DFT results

* Co3CuNbTa in No. 160: RPA@PBEsol (remark: doubtful: it includes the strain energy of another functional's geometry) formation energy -0.04 eV per atom
* LiBiOSe in P4/nmm: r2SCAN formation energy -1.21 eV per atom
* CrI4Li2 in No. 12: SevenNet-l3i5 (machine-learned potential) formation energy -0.93 eV per atom
* MnFePt2Ni4 in Pmm2: r2SCAN formation energy -0.28 eV per atom
* AlBiO6Sr2 in No. 87: r2SCAN formation energy -2.52 eV per atom
* Ge3S2Te4 in No. 156: MACE-MPA-0 (machine-learned potential) (remark: doubtful: it includes the strain energy of another functional's geometry) formation energy 0.01 eV per atom
* S3SeSnW, two-dimensional (2D) nanosheet: HSE06 (remark: doubtful: it includes the strain energy of another functional's geometry) formation energy -0.24 eV per atom
* CrN in No. 187: TPSS (remark: doubtful: it includes the strain energy of another functional's geometry) formation energy -0.50 eV per atom; vs measured: CrN (face centred cubic, Fm-3m): formation enthalpy -125 kJ/mol, or -0.648 eV/atom
* Sr2MnNbO6 in Fm-3m, started as I4/mmm: r2SCAN (remark: doubtful: the cell's symmetry or starting geometry may have kept it from a lower structure) formation energy -3.00 eV per atom
* Mn3Rh in No. 115: PBEsol formation energy -0.04 eV per atom
* Al6Cu3Pt in No. 156: PET-OMat-S (machine-learned potential) formation energy -0.39 eV per atom
* NbSTe in No. 8: LDA (remark: doubtful: it includes the strain energy of another functional's geometry) formation energy -0.86 eV per atom